crystal & symmetry & system & method & remark & result \\
\hline
trigonal PdZrMg & P31m & - & SCAN+rVV10 & doubtful: the average over energy may be far from the value at the Fermi level itself, and can even change the other way & density of states N(E) averaged over approximately EF ± 0.4 eV 0.780 states/eV per atom \\
tetragonal Pd4Nb (100) & I4/m & 12.5-Å-thick slab & DFT-HSE06 & doubtful: it includes the strain energy of another functional's geometry & surface formation energy 1.9 J m⁻² \\
hexagonal Zn2Sc (10-10) & P63/mmc & 9.0-Å-thick slab & DFT-r2SCAN & - & vacuum work function 3.4 eV \\
trigonal SnCsSbBr6 & P312 & - & DFT-r2SCAN & - & electron band mass 0.73 mₑ \\
Pt2ZnSi & P21/m & - & HLE17 & - & density of states N(E) averaged over approximately EF ± 0.4 eV 0.332 states/eV per atom \\
Cd3Zn3S4Se2 & P-4m2 & neutral Zn vacancy (next to 2 S and 2 Se), 24-atom cell & DFT-PBEsol & doubtful: the moment doesn't fit the electron count, so bands are partly filled on this k-mesh & total magnetic moment per cell 0.751 μ_B; max. atomic spin moment ms 0.164 μ_B \\
L12 Rh3Ti & - & arsenic-for-titanium substitution, 1/8 substitution & PET-OMat-S (machine-learned potential) & - & substitution energy E_sub 1.8 eV \\
YAu2Ga2 & P4/nmm & (100) surface, 8.5 Å film & DFT-PBEsol & doubtful: the cells may differ in a second way, such as a distortion that only some of them made, so their differences needn't come from the stated change & vacuum work function 4.1 eV \\
Ta2Re5 & C2/m & - & HISS+SOC & - & density of states N(E) averaged over approximately EF ± 0.4 eV 0.492 states/eV per atom \\
monoclinic CuSO4 (copper sulfate) & P21/m & two-dimensional crystal, 3-layer slab & rev-vdW-DF2 & not the ground state & net spin moment 0.2 μB/atom \\
trigonal Zn3AuRhIrZr3 & P3 & silver-for-iridium substitution, 1/6 substitution & DFT-r2SCAN & - & lattice parameter a 7.284 Å; lattice constant c 3.398 Å; average distance from the dopant site to its 9 nearest neighbors 2.817 Å; relative change in mean atomic volume 0.442 % \\
tetragonal K3OBr & P4/mbm & - & DFT-HSE06 & - & ΔHf -1.4 eV per atom \\